Calculations on MnFe<sub>2</sub> (space group C2/m) (+1.5% (001) biaxial strain) with DFT-PBEsol yield a density of states N(E) averaged over approximately E<sub>F</sub> ± 0.4 eV of 1.183 states/eV per atom, a maximum site-projected spin moment of 1.532 μ_B and an average in-plane normal stress (+ tensile, − compressive) of 7.555 GPa.

With PBE+D3(BJ), we obtain for AuCuSn2 (space group P-31m) (+2.4% uniaxial strain along [1-100]) a density of states N(E) averaged over approximately E<sub>F</sub> ± 0.4 eV of 0.354 states/eV per atom, an energy difference ΔE with respect to the unstrained lattice of 2.213 meV atom⁻¹ and a uniaxial tensile stress (negative in compression) of 1.234 GPa.

Calculations on ordered W<sub>0.75</sub>Mo<sub>0.25</sub>Te<sub>2</sub> (space group Pm) (at p = 2 GPa) with r2SCAN+rVV10 yield a density of states N(E) averaged over approximately E<sub>F</sub> ± 0.4 eV of 0.272 states/eV per atom.

Calculations on Ta<sub>4</sub>RuAl<sub>11</sub> (space group C222) with LAK yield a density of states N(E) averaged over approximately E<sub>F</sub> ± 0.4 eV of 0.366 states/eV per atom.

With DFT-PBE, we obtain for Hf<sub>2</sub>WTaO<sub>8</sub> (space group Cmmm) (-3% (001) biaxial strain) a density of states N(E) averaged over approximately E<sub>F</sub> ± 0.4 eV of 0.529 states/eV per atom.

Calculations on IrCo<sub>2</sub> (space group Immm) (+1.5% (010) biaxial strain) with DFT-PBE yield a density of states N(E) averaged over approximately E<sub>F</sub> ± 0.4 eV of 1.470 states/eV per atom, a maximum site-projected spin moment of 1.316 μ_B, an energy difference ΔE with respect to the unstrained lattice of 6.326 meV atom⁻¹ and an average in-plane normal stress (+ tensile, − compressive) of 5.315 GPa.

With DFT-PBEsol, we obtain for YSc<sub>2</sub>N<sub>3</sub> (space group P-3m1) (+1% (0001) biaxial strain) a density of states N(E) averaged over approximately E<sub>F</sub> ± 0.4 eV of 0.041 states/eV per atom, an energy difference ΔE with respect to the unstrained lattice of 3.140 meV atom⁻¹ and an average in-plane normal stress (+ tensile, − compressive) of 4.236 GPa.

Calculations on Na<sub>2</sub>LiNi<sub>3</sub>O<sub>6</sub> (space group P-1) (-1.5% (010) biaxial strain) with RPBE yield a density of states N(E) averaged over approximately E<sub>F</sub> ± 0.4 eV of 0.321 states/eV per atom, a spin polarization near the Fermi level of 86.42 % and a maximum site-projected spin moment of 0.774 μ_B.

With DFT-r2SCAN, we obtain for Fe<sub>2</sub>PdZn (space group P4/mmm) (remark: not the ground state; doubtful: the average over energy may be far from the value at the Fermi level itself, and can even change the other way) a density of states N(E) averaged over approximately E<sub>F</sub> ± 0.4 eV of 0.864 states/eV per atom.

With DFT-PBE, we obtain for CrNbO<sub>4</sub> (space group Cmmm) (non-spin-polarized) (remark: doubtful) a density of states N(E) averaged over approximately E<sub>F</sub> ± 0.4 eV of 1.043 states/eV per atom.

With DFT-PBE, we obtain for Li<sub>8</sub>VO<sub>6</sub> (space group R-3) (+0.75% (0001) biaxial strain) (remark: doubtful: the average over energy may be far from the value at the Fermi level itself, and can even change the other way) a density of states N(E) averaged over approximately E<sub>F</sub> ± 0.4 eV of 0.225 states/eV per atom.

Calculations on BaPb<sub>3</sub>Al<sub>2</sub>Bi<sub>2</sub>O<sub>12</sub> (space group I4mm) with DFT-PBEsol (remark: doubtful) yield a density of states N(E) averaged over approximately E<sub>F</sub> ± 0.4 eV of 0.102 states/eV per atom.

Calculations on Li<sub>8</sub>IrO<sub>6</sub> (space group R-3) (at p = 2.5 GPa) with DFT (LDA) yield a density of states N(E) averaged over approximately E<sub>F</sub> ± 0.4 eV of 0.355 states/eV per atom, a spin polarization near the Fermi level of -32.45 % and a maximum site-projected spin moment of 0.563 μ_B.

Calculations on Mn<sub>2</sub>PdZn (space group P4/mmm) with DFT-PBE yield a density of states N(E) averaged over approximately E<sub>F</sub> ± 0.4 eV of 0.774 states/eV per atom and a maximum site-projected spin moment of 3.532 μ_B.

Calculations on Ti<sub>4</sub>Co<sub>7</sub>Ge<sub>3</sub>Si<sub>3</sub> (space group R3m) (-2% (0001) biaxial strain) with DFT (LDA) (remark: doubtful: the average over energy may be far from the value at the Fermi level itself, and can even change the other way) yield a density of states N(E) averaged over approximately E<sub>F</sub> ± 0.4 eV of 0.729 states/eV per atom.

With DFT-PBEsol, we obtain for Zr<sub>5</sub>AgSb<sub>3</sub> (space group P6<sub>3</sub>/mcm) a density of states N(E) averaged over approximately E<sub>F</sub> ± 0.4 eV of 0.658 states/eV per atom.

With DFT (LDA), we obtain for Cr3MoO12 (space group Cmmm) (remark: doubtful) a density of states N(E) averaged over approximately E<sub>F</sub> ± 0.4 eV of 0.463 states/eV per atom.

With r2SCAN+rVV10, we obtain for Ga2AlB3Sb6 (space group P3m1) a density of states N(E) averaged over approximately E<sub>F</sub> ± 0.4 eV of 0.380 states/eV per atom.

With DFT-r2SCAN, we obtain for HfZr<sub>2</sub>CN<sub>2</sub> (space group C2/m) (+1% (001) biaxial strain) a density of states N(E) averaged over approximately E<sub>F</sub> ± 0.4 eV of 0.266 states/eV per atom.

With DFT (LDA), we obtain for ordered LaNi<sub>4</sub>Al<sub>0.5</sub>Ga<sub>0.5</sub> (space group P-6m2) (remark: doubtful: the average over energy may be far from the value at the Fermi level itself, and can even change the other way) a density of states N(E) averaged over approximately E<sub>F</sub> ± 0.4 eV of 0.633 states/eV per atom.

With DFT-PBEsol, we obtain for Pd<sub>8</sub>Pb<sub>3</sub>Si (space group P-6m2) (at p = 4 GPa) a density of states N(E) averaged over approximately E<sub>F</sub> ± 0.4 eV of 0.441 states/eV per atom.

Calculations on W<sub>6</sub>ZnSiSe<sub>6</sub> (space group P-6) (+0.75% uniaxial deformation along [0001]) with DFT-PBE yield a density of states N(E) averaged over approximately E<sub>F</sub> ± 0.4 eV of 0.319 states/eV per atom, an energy difference ΔE with respect to the unstrained lattice of 0.815 meV atom⁻¹ and a uniaxial tensile stress (negative in compression) of 1.932 GPa.

With vdW-DF-cx, we obtain for InB5N3As3 (space group Cm) (remark: doubtful) a density of states N(E) averaged over approximately E<sub>F</sub> ± 0.4 eV of 0.049 states/eV per atom.

Calculations on WRuIr<sub>2</sub>O<sub>8</sub> (space group Cmmm) (-1% (100) biaxial strain) with DFT-r2SCAN yield a density of states N(E) averaged over approximately E<sub>F</sub> ± 0.4 eV of 0.329 states/eV per atom, an energy difference ΔE with respect to the unstrained lattice of 4.736 meV atom⁻¹ and an average in-plane normal stress (+ tensile, − compressive) of -6.754 GPa.

Calculations on Mn<sub>2</sub>CoNi (space group Pmmm) (at p = 4 GPa) with DFT-PBE yield a density of states N(E) averaged over approximately E<sub>F</sub> ± 0.4 eV of 1.263 states/eV per atom and a maximum site-projected spin moment of 2.346 μ_B.

Calculations on MnTe (space group Cmcm) (-1.2% uniaxial strain along [010]) with rev-vdW-DF2 yield a density of states N(E) averaged over approximately E<sub>F</sub> ± 0.4 eV of 0.756 states/eV per atom and a maximum site-projected spin moment of 3.455 μ_B. In the lab, unstrained MnTe (NiAs type, P63/mmc) shows an ordered moment of 5 μB (for Mn).

Calculations on ordered PtGe<sub>0.5</sub>Si<sub>0.5</sub> (space group Pmc2<sub>1</sub>) (-0.75% uniaxial deformation along [010]) with DFT-PBEsol yield a density of states N(E) averaged over approximately E<sub>F</sub> ± 0.4 eV of 0.256 states/eV per atom, an energy difference ΔE with respect to the unstrained lattice of 0.521 meV atom⁻¹ and a uniaxial tensile stress (negative in compression) of -1.243 GPa.

With r2SCAN+rVV10, we obtain for NbW3S8 (space group Pmm2) (on the lattice of NbW3Se8) a density of states N(E) averaged over approximately E<sub>F</sub> ± 0.4 eV of 0.239 states/eV per atom.

With WC, we obtain for TiAl12 (space group Im-3) a density of states N(E) averaged over approximately E<sub>F</sub> ± 0.4 eV of 0.540 states/eV per atom.

Calculations on ordered Nb<sub>4</sub>NiSn<sub>0.5</sub>Si<sub>0.5</sub> (space group P422) with RPBE yield a density of states N(E) averaged over approximately E<sub>F</sub> ± 0.4 eV of 0.859 states/eV per atom.

Calculations on Nb<sub>3</sub>CS<sub>2</sub> (space group P-3m1) (at p = 9 GPa) with DFT-PBE yield a density of states N(E) averaged over approximately E<sub>F</sub> ± 0.4 eV of 0.666 states/eV per atom.

Calculations on Mg<sub>3</sub>MnZn<sub>2</sub>O<sub>6</sub> (space group P3m1) (ordering with P3m1 symmetry, 0% of pairs unlike) with DFT-r2SCAN yield a density of states N(E) averaged over approximately E<sub>F</sub> ± 0.4 eV of 0.024 states/eV per atom, a spin polarization near the Fermi level of 66.27 %, a maximum site-projected spin moment of 3.977 μ_B and a total energy with respect to the P3m1 configuration with 25% unlike-atom pairs of -0.602 meV atom⁻¹.